Y6Ru2N3 (P4/mmm); r²SCAN+rVV10; formation energy -1.23 eV per atom
SrRuZnH<sub>6</sub> (F-43m, #216); r2SCAN; magnetic moment 0.00 μB per atom
LiMoO3 (Imm2); r2SCAN; transmittance of daylight through a film 10 nm thick 96 %; contrast of the reflectance between polarisations at 633 nm 5 points; ratio of the second-greatest to the greatest of the three principal plasma energies 1
SnAsI (P3m1, #156); r²SCAN+rVV10; calculated Kane energy of the transition across the least direct gap 2.61 eV; calculated height of the onset of absorption above the band gap 0.10 eV
AgWO<sub>2</sub>I<sub>2</sub> (I-4m2, #119); r²SCAN+rVV10 (remark: the magnetic order is undecided); largest atomic moment 0.38 μB; magnetisation 0.00 T; size of the spin polarisation at Fermi level 0.0 %; lead of parallel spins over the best other order -2 meV per magnetic atom
ZrBrCl<sub>4</sub> (C2, #5); optB86b-vdW; volume 32.2 Å³ per atom
Au5Sn (R32); PBEsol; rise of the phonon-limited resistivity with temperature at 300 K 0.34 % per K
Sr<sub>3</sub>ScSbSe<sub>3</sub> (P4/mmm, #123); r²SCAN+rVV10; volume 29.0 Å³ per atom
delta-cadmium iodate; r²SCAN, of the electrons alone, at long wavelengths; birefringence 0.055; refractive index 2.000
Cu3AsSe4 (I-42m); r2SCAN; formation energy -0.19 eV per atom; vs measured: formation enthalpy -157.2 kJ/mol (298 K, EMF)
Cs<sub>2</sub>SnSb<sub>2</sub> (Ibam, #72); r²SCAN+rVV10 (remark: without LO-TO splitting); highest zone-center phonon 189 cm⁻¹
K4Cd6As5 (I4/mmm), wavelength: 1550, thickness: 10; r²SCAN, for the best-conducting or the mean polarisation; energy of the lowest plasmon for the best-conducting or the mean polarisation 0.88 eV
Hg<sub>3</sub>GaOF<sub>7</sub> (P3m1, #156); r²SCAN with spin-orbit coupling; overall share of the conduction edge's spins on one axis in r2SCAN 50 %; valley splitting of the valence edge in r2SCAN 0.000 meV
NaSn2Sb2 (R-3m); vdW-DF-cx; volume 30.3 Å³ per atom
NaTiO(BO3) (P-6c2); r2SCAN; density 3.02 g/cm³; energy above competing phases 61 meV/atom; cohesive energy 6.10 eV/atom
MgCuAl (Imma), wavelength: 250, thickness: 10; PBEsol, for the best-conducting or the mean polarisation; energy of the lowest plasmon for the best-conducting or the mean polarisation 14.31 eV